Computed values

PbLaBr5 (space group P21/m, monoclinic) / r2SCAN+rVV10 / Br 4p electron count per atom (filled states): 5.4 / barycentre of the filled part of the Br 4p band referenced to the valence band edge Ev: -1.39 eV
Ba2VBr6 (space group P21/c) / HSE / calculated band gap: 4.27 eV
Nd4Ni3O8 (space group I4/mmm, tetragonal) / HSE (remark: 4f levels left out) / calculated band gap: 1.50 eV
KNaI2 (space group R-3m, rhombohedral) / r2SCAN+rVV10 / m*_DOS (electrons): 0.31 m_e / electron effective density of states (Nc) at room temperature: 4.3e+18 cm⁻³ / energy distance from the lowest conduction band to the next: 1.25 eV / effective mass (holes): 2.3 m_e / hole DOS mass mdh: 4.2 m_e / effective density of states in the valence band at room temperature: 2.2e+20 cm⁻³
NiCu5Zn4 (space group P4/mmm) / r²SCAN / average Bader charge of Ni: -0.09 e / average Bader charge of Cu: -0.13 e / average Bader charge of Zn: 0.19 e
MoNi2Pd6 (space group C2/m, monoclinic) / r²SCAN / enthalpy of formation: 0.01 eV per atom
Ba2P3 (space group P21/c, monoclinic) / r2SCAN+rVV10 / mean atomic volume: 28.1 Å³/atom
PdCu6Zn2 (space group C2/m, monoclinic) / r²SCAN / bare Drude plasma energy: 7.85 eV / minimum unscreened ħω_p over polarizations: 6.55 eV / ħω of the lowest plasmon: 10.24 eV / −ε1/ε2 at 633 nm: 2.2 / opaque-surface solar absorptance α_sol: 20 % / visible light transmittance of a 10 nm film: 44 %
ScHf2Pd3 (space group P4/mmm, tetragonal) / r²SCAN / dNN(Hf–Pd): 2.81 Å / dNN(Sc–Pd): 2.93 Å
NiRhIn2 (space group P4/mmm, tetragonal) / r²SCAN / In 5p electron count per atom (filled states): 2.2 / occupied In 5p band centre relative to EF: -4.17 eV
Ti2VCoIr2Al2 (space group P-4m2, tetragonal) / r²SCAN / vanadium site moment: 2.11 μ_B / cobalt site moment: 1.47 μ_B
Ti4C2AsS (space group P-6m2, hexagonal) / r²SCAN / As 4p electron count per atom (filled states): 3.7 / occupied As 4p band centre relative to EF: -3.29 eV / S 3p electron count per atom (filled states): 4.7 / occupied S 3p band centre relative to EF: -5.01 eV